formula & system & method & remark & result \\
\hline
N on O's site in amorphous In-Ga oxide (In:Ga = 2:1) & at an O site originally bonded to In at 2.12 Å, In at 2.15 Å, In at 2.24 Å, In at 2.26 Å & DD-PBE0 & a learned potential made the glass; not checked against measurements, and a related check on crystals missed; one site in one model & O-vacancy filling reaction energy vs. ½N$_{2}$ (q$_{empty}$ = 0, q$_{filled}$ = -1, E$_{F}$ at CBM, favorable below zero) -0.13 eV; O-vacancy filling reaction energy vs. ½N$_{2}$ (q$_{empty}$ = +2, q$_{filled}$ = -1, E$_{F}$ at CBM, favorable below zero) -0.62 eV \\
substitutional fluorine impurity (F_O) in an amorphous oxide of In and Zn in the atomic ratio 1:3 & local environment of the original O: three In–O bonds (2.08, 2.11, 2.35 Å), one Zn–O bond (2.15 Å) & r2SCAN & a learned potential made the glass; not checked against measurements; one site in one model & O-vacancy filling reaction energy vs. ½F$_{2}$ (q$_{empty}$ = 0, q$_{filled}$ = +1, E$_{F}$ at CBM, favorable below zero) -4.39 eV; O-vacancy filling reaction energy vs. ½F$_{2}$ (q$_{empty}$ = +2, q$_{filled}$ = +1, E$_{F}$ at CBM, favorable below zero) -3.43 eV \\
substitutional fluorine impurity (F_O) in an amorphous oxide of Ga and Zn in the atomic ratio 1:2 & on O site, pre-defect bond distances 1.89 Å to Ga and 1.96/2.01/2.02 Å to Zn & HSE06 (relaxed in HSE06) & a learned potential made the glass; not checked against measurements; one site in one model & O-vacancy filling reaction energy vs. ½F$_{2}$ (q$_{empty}$ = 0, q$_{filled}$ = +1, E$_{F}$ at CBM, favorable below zero) -4.25 eV; O-vacancy filling reaction energy vs. ½F$_{2}$ (q$_{empty}$ = +2, q$_{filled}$ = +1, E$_{F}$ at CBM, favorable below zero) -4.81 eV \\
fluorine substituting for oxygen in amorphous indium gallium zinc oxide (In:Ga:Zn = 2:1:2) & on O site, pre-defect bond distances 1.82 Å to Ga and 2.17/2.27/2.31 Å to In & HSE06 & a learned potential made the glass; not checked against measurements; one site in one model & O-vacancy filling reaction energy vs. ½F$_{2}$ (q$_{empty}$ = 0, q$_{filled}$ = +1, E$_{F}$ at CBM, favorable below zero) -4.31 eV; O-vacancy filling reaction energy vs. ½F$_{2}$ (q$_{empty}$ = +2, q$_{filled}$ = +1, E$_{F}$ at CBM, favorable below zero) -4.32 eV \\
N on O's site in amorphous In-Ga-Zn oxide (In:Ga:Zn = 1:3:2) & mean over sites & HSE06 & a learned potential made the glass; not checked against measurements, and a related check on crystals missed & O-vacancy filling reaction energy vs. ½N$_{2}$ (q$_{empty}$ = 0, q$_{filled}$ = -1, E$_{F}$ at CBM, favorable below zero) -0.06 eV; O-vacancy filling reaction energy vs. ½N$_{2}$ (q$_{empty}$ = +2, q$_{filled}$ = -1, E$_{F}$ at CBM, favorable below zero) -0.90 eV \\
substitutional fluorine impurity (F_O) in an amorphous oxide of In and Ga in the atomic ratio 3:1 & substitution at O sites coordinated to 3 In and 1 Ga, mean of 4 sites & HSE06 & a learned potential made the glass; not checked against measurements; the sites that gave a value needn't be typical & O-vacancy filling reaction energy vs. ½F$_{2}$ (q$_{empty}$ = 0, q$_{filled}$ = +1, E$_{F}$ at CBM, favorable below zero) -4.42 eV \\
fluorine substituting for oxygen in amorphous indium gallium zinc oxide (In:Ga:Zn = 5:1:6) & mean of the values at the individual sites & HSE06 & a learned potential made the glass; not checked against measurements & O-vacancy filling reaction energy vs. ½F$_{2}$ (q$_{empty}$ = 0, q$_{filled}$ = +1, E$_{F}$ at CBM, favorable below zero) -4.28 eV \\
N on O's site in amorphous In-Ga-Zn oxide (In:Ga:Zn = 2:3:1) & at an O site originally bonded to Ga at 1.83 Å, In at 2.01 Å, In at 2.33 Å & HISS & a learned potential made the glass; not checked against measurements, and a related check on crystals missed; one site in one model & O-vacancy filling reaction energy vs. ½N$_{2}$ (q$_{empty}$ = 0, q$_{filled}$ = -1, E$_{F}$ at CBM, favorable below zero) 0.39 eV; O-vacancy filling reaction energy vs. ½N$_{2}$ (q$_{empty}$ = +2, q$_{filled}$ = -1, E$_{F}$ at CBM, favorable below zero) -2.08 eV \\
N on O's site in amorphous Ga-Zn oxide (Ga:Zn = 1:5) & mean over sites & r2SCAN & a learned potential made the glass; not checked against measurements, and a related check on crystals missed & O-vacancy filling reaction energy vs. ½N$_{2}$ (q$_{empty}$ = 0, q$_{filled}$ = -1, E$_{F}$ at CBM, favorable below zero) 0.34 eV; O-vacancy filling reaction energy vs. ½N$_{2}$ (q$_{empty}$ = +2, q$_{filled}$ = -1, E$_{F}$ at CBM, favorable below zero) -0.02 eV \\
fluorine substituting for oxygen in amorphous indium gallium zinc oxide (In:Ga:Zn = 1:1:4) & mean of the values at the individual sites & r2SCAN & a learned potential made the glass; not checked against measurements; the sites that gave a value needn't be typical & O-vacancy filling reaction energy vs. ½F$_{2}$ (q$_{empty}$ = 0, q$_{filled}$ = +1, E$_{F}$ at CBM, favorable below zero) -4.66 eV; O-vacancy filling reaction energy vs. ½F$_{2}$ (q$_{empty}$ = +2, q$_{filled}$ = +1, E$_{F}$ at CBM, favorable below zero) -4.65 eV \\
F on O's site in amorphous In-Ga-Zn oxide (In:Ga:Zn = 3:1:1) & at an O site originally bonded to Ga at 1.87 Å, In at 2.18 Å, In at 2.25 Å, In at 2.30 Å & HSE06 (relaxed in HSE06) & a learned potential made the glass; not checked against measurements; one site in one model & O-vacancy filling reaction energy vs. ½F$_{2}$ (q$_{empty}$ = 0, q$_{filled}$ = +1, E$_{F}$ at CBM, favorable below zero) -4.36 eV; O-vacancy filling reaction energy vs. ½F$_{2}$ (q$_{empty}$ = +2, q$_{filled}$ = +1, E$_{F}$ at CBM, favorable below zero) -4.63 eV \\
O-site F dopant in a-InGaZnO$_{4}$ & original O-site coordination: 1 Ga + 2 In at 1.82, 2.10 and 2.11 Å, respectively & DD-PBE0 & a learned potential made the glass; not checked against measurements; one site in one model & O-vacancy filling reaction energy vs. ½F$_{2}$ (q$_{empty}$ = 0, q$_{filled}$ = +1, E$_{F}$ at CBM, favorable below zero) -4.35 eV; O-vacancy filling reaction energy vs. ½F$_{2}$ (q$_{empty}$ = +2, q$_{filled}$ = +1, E$_{F}$ at CBM, favorable below zero) -5.42 eV \\
nitrogen substituting for oxygen in amorphous indium gallium zinc oxide (In:Ga:Zn = 1:1:2) & local environment of the original O: three Zn–O bonds (1.93, 2.01, 2.11 Å), one In–O bond (2.08 Å) & HISS & a learned potential made the glass; not checked against measurements, and a related check on crystals missed; one site in one model & O-vacancy filling reaction energy vs. ½N$_{2}$ (q$_{empty}$ = 0, q$_{filled}$ = -1, E$_{F}$ at CBM, favorable below zero) 0.96 eV; O-vacancy filling reaction energy vs. ½N$_{2}$ (q$_{empty}$ = +2, q$_{filled}$ = -1, E$_{F}$ at CBM, favorable below zero) -0.72 eV \\
Cl on O's site in amorphous In-Zn oxide (In:Zn = 5:1) & at an O site originally bonded to In at 2.04 Å, In at 2.11 Å, In at 2.15 Å & HISS & a learned potential made the glass; not checked against measurements; one site in one model & O-vacancy filling reaction energy vs. ½Cl$_{2}$ (q$_{empty}$ = 0, q$_{filled}$ = +1, E$_{F}$ at CBM, favorable below zero) -2.43 eV; O-vacancy filling reaction energy vs. ½Cl$_{2}$ (q$_{empty}$ = +2, q$_{filled}$ = +1, E$_{F}$ at CBM, favorable below zero) -2.67 eV \\
F on O's site in amorphous In-Ga-Zn oxide (In:Ga:Zn = 1:2:1) & at an O site originally bonded to Ga at 1.82 Å, Ga at 1.85 Å, Ga at 2.09 Å & HSE06 (relaxed in HSE06) & a learned potential made the glass; not checked against measurements; one site in one model & O-vacancy filling reaction energy vs. ½F$_{2}$ (q$_{empty}$ = 0, q$_{filled}$ = +1, E$_{F}$ at CBM, favorable below zero) -3.78 eV; O-vacancy filling reaction energy vs. ½F$_{2}$ (q$_{empty}$ = +2, q$_{filled}$ = +1, E$_{F}$ at CBM, favorable below zero) -5.00 eV \\
nitrogen substituting for oxygen in amorphous indium gallium zinc oxide (In:Ga:Zn = 2:1:1) & parent site O, CN = 3: Ga (1.84 Å), Zn (1.86 Å), In (2.14 Å) & DD-PBE0 & a learned potential made the glass; not checked against measurements, and a related check on crystals missed; one site in one model & O-vacancy filling reaction energy vs. ½N$_{2}$ (q$_{empty}$ = 0, q$_{filled}$ = -1, E$_{F}$ at CBM, favorable below zero) -0.06 eV; O-vacancy filling reaction energy vs. ½N$_{2}$ (q$_{empty}$ = +2, q$_{filled}$ = -1, E$_{F}$ at CBM, favorable below zero) -0.31 eV \\
substitutional fluorine impurity (F_O) in an amorphous oxide of Ga and Zn in the atomic ratio 1:1 & at an O site with original bond lengths of 1.84 and 1.86 Å (Ga–O) and 1.94 Å (Zn–O) & HISS & a learned potential made the glass; not checked against measurements; one site in one model & O-vacancy filling reaction energy vs. ½F$_{2}$ (q$_{empty}$ = 0, q$_{filled}$ = +1, E$_{F}$ at CBM, favorable below zero) -3.45 eV; O-vacancy filling reaction energy vs. ½F$_{2}$ (q$_{empty}$ = +2, q$_{filled}$ = +1, E$_{F}$ at CBM, favorable below zero) -5.23 eV \\
substitutional fluorine impurity (F_O) in an amorphous oxide of In and Zn in the atomic ratio 2:1 & on the site of a host O formerly bound to In (2.13 Å), In (2.17 Å), In (2.18 Å) and In (2.24 Å) & r2SCAN & a learned potential made the glass; not checked against measurements; one site in one model & O-vacancy filling reaction energy vs. ½F$_{2}$ (q$_{empty}$ = +2, q$_{filled}$ = +1, E$_{F}$ at CBM, favorable below zero) -3.41 eV \\
fluorine substituting for oxygen in amorphous indium gallium zinc oxide (In:Ga:Zn = 1:4:1) & at an O site with original bond lengths of 1.87 and 2.10 Å (Ga–O) and 2.18 Å (In–O) & HSE06 & a learned potential made the glass; not checked against measurements; one site in one model & O-vacancy filling reaction energy vs. ½F$_{2}$ (q$_{empty}$ = 0, q$_{filled}$ = +1, E$_{F}$ at CBM, favorable below zero) -5.05 eV; O-vacancy filling reaction energy vs. ½F$_{2}$ (q$_{empty}$ = +2, q$_{filled}$ = +1, E$_{F}$ at CBM, favorable below zero) -4.50 eV \\
F on O's site in amorphous In-Ga oxide (In:Ga = 1:1) & at an O site originally bonded to Ga at 1.83 Å, In at 2.09 Å, In at 2.10 Å & r2SCAN & a learned potential made the glass; not checked against measurements; one site in one model & O-vacancy filling reaction energy vs. ½F$_{2}$ (q$_{empty}$ = 0, q$_{filled}$ = +1, E$_{F}$ at CBM, favorable below zero) -4.84 eV; O-vacancy filling reaction energy vs. ½F$_{2}$ (q$_{empty}$ = +2, q$_{filled}$ = +1, E$_{F}$ at CBM, favorable below zero) -3.81 eV \\
substitutional chlorine impurity (Cl_O) in an amorphous oxide of Ga and Zn in the atomic ratio 5:1 & O site, first shell in the undefected cell: 2 Ga at 1.90, 1.92 Å + 2 Zn at 2.01, 2.12 Å & r2SCAN & a learned potential made the glass; not checked against measurements; one site in one model & O-vacancy filling reaction energy vs. ½Cl$_{2}$ (q$_{empty}$ = 0, q$_{filled}$ = +1, E$_{F}$ at CBM, favorable below zero) -1.11 eV; O-vacancy filling reaction energy vs. ½Cl$_{2}$ (q$_{empty}$ = +2, q$_{filled}$ = +1, E$_{F}$ at CBM, favorable below zero) -2.21 eV \\
fluorine substituting for oxygen in amorphous indium gallium zinc oxide (In:Ga:Zn = 4:1:1) & on the site of a host O formerly bound to In (2.12 Å), In (2.15 Å), In (2.17 Å) and In (2.20 Å) & HSE06 & a learned potential made the glass; not checked against measurements; one site in one model & O-vacancy filling reaction energy vs. ½F$_{2}$ (q$_{empty}$ = 0, q$_{filled}$ = +1, E$_{F}$ at CBM, favorable below zero) -4.59 eV; O-vacancy filling reaction energy vs. ½F$_{2}$ (q$_{empty}$ = +2, q$_{filled}$ = +1, E$_{F}$ at CBM, favorable below zero) -3.29 eV \\
substitutional chlorine impurity (Cl_O) in an amorphous oxide of In and Zn in the atomic ratio 1:1 & mean of the values at the individual sites & r2SCAN & a learned potential made the glass; not checked against measurements; the sites that gave a value needn't be typical & O-vacancy filling reaction energy vs. ½Cl$_{2}$ (q$_{empty}$ = 0, q$_{filled}$ = +1, E$_{F}$ at CBM, favorable below zero) -2.47 eV; O-vacancy filling reaction energy vs. ½Cl$_{2}$ (q$_{empty}$ = +2, q$_{filled}$ = +1, E$_{F}$ at CBM, favorable below zero) -1.72 eV \\
N on O's site in amorphous In-Ga-Zn oxide (In:Ga:Zn = 10:1:1) & at an O site originally bonded to Ga at 1.84 Å, In at 2.04 Å, In at 2.14 Å & HSE06 (relaxed in HSE06) & a learned potential made the glass; not checked against measurements, and a related check on crystals missed; one site in one model & O-vacancy filling reaction energy vs. ½N$_{2}$ (q$_{empty}$ = 0, q$_{filled}$ = -1, E$_{F}$ at CBM, favorable below zero) 0.94 eV; O-vacancy filling reaction energy vs. ½N$_{2}$ (q$_{empty}$ = +2, q$_{filled}$ = -1, E$_{F}$ at CBM, favorable below zero) 1.00 eV \\
O-site F dopant in a-Ga$_{2}$O$_{3}$ & at the position of a host O atom formerly bound to Ga (1.85 Å), Ga (1.85 Å) and Ga (1.96 Å) & HSE06 & a learned potential made the glass; not checked against measurements; one site in one model & O-vacancy filling reaction energy vs. ½F$_{2}$ (q$_{empty}$ = 0, q$_{filled}$ = +1, E$_{F}$ at CBM, favorable below zero) -3.99 eV; O-vacancy filling reaction energy vs. ½F$_{2}$ (q$_{empty}$ = +2, q$_{filled}$ = +1, E$_{F}$ at CBM, favorable below zero) -5.32 eV \\
Cl on O's site in amorphous In2O3 & at an O site originally bonded to In at 2.05 Å, In at 2.11 Å, In at 2.20 Å, In at 2.23 Å & r2SCAN & a learned potential made the glass; not checked against measurements; one site in one model & O-vacancy filling reaction energy vs. ½Cl$_{2}$ (q$_{empty}$ = 0, q$_{filled}$ = +1, E$_{F}$ at CBM, favorable below zero) -1.67 eV; O-vacancy filling reaction energy vs. ½Cl$_{2}$ (q$_{empty}$ = +2, q$_{filled}$ = +1, E$_{F}$ at CBM, favorable below zero) -1.15 eV \\
nitrogen substituting for oxygen in amorphous indium gallium zinc oxide (In:Ga:Zn = 3:2:1) & parent site O, CN = 3: Ga (1.82 Å), Zn (1.88 Å), In (2.14 Å) & r2SCAN & a learned potential made the glass; not checked against measurements, and a related check on crystals missed; one site in one model & O-vacancy filling reaction energy vs. ½N$_{2}$ (q$_{empty}$ = 0, q$_{filled}$ = -1, E$_{F}$ at CBM, favorable below zero) 0.77 eV; O-vacancy filling reaction energy vs. ½N$_{2}$ (q$_{empty}$ = +2, q$_{filled}$ = -1, E$_{F}$ at CBM, favorable below zero) 1.18 eV \\
chlorine substituting for oxygen in amorphous indium gallium zinc oxide (In:Ga:Zn = 1:3:6) & original O-site coordination: 1 Ga + 2 Zn at 1.82, 1.87 and 1.94 Å, respectively & HISS & a learned potential made the glass; not checked against measurements; one site in one model & O-vacancy filling reaction energy vs. ½Cl$_{2}$ (q$_{empty}$ = 0, q$_{filled}$ = +1, E$_{F}$ at CBM, favorable below zero) -0.72 eV; O-vacancy filling reaction energy vs. ½Cl$_{2}$ (q$_{empty}$ = +2, q$_{filled}$ = +1, E$_{F}$ at CBM, favorable below zero) -2.65 eV \\
Cl on O's site in amorphous In-Ga oxide (In:Ga = 1:5) & at an O site originally bonded to Ga at 1.87 Å, Ga at 1.89 Å, In at 2.13 Å & HSE06 & a learned potential made the glass; not checked against measurements; one site in one model; includes a lasting rearrangement of the glass & O-vacancy filling reaction energy vs. ½Cl$_{2}$ (q$_{empty}$ = 0, q$_{filled}$ = +1, E$_{F}$ at CBM, favorable below zero) -1.74 eV \\